Calculated properties

With SCAN, we obtain for In2GaAlP3Sb (Pmm2) (remark: doubtful: it includes the strain energy of another functional's geometry) an enthalpy of mixing ΔH_mix from the Pmm2 end members Ga3AlP3Sb and In3AlP3Sb of 6.674 meV per atom.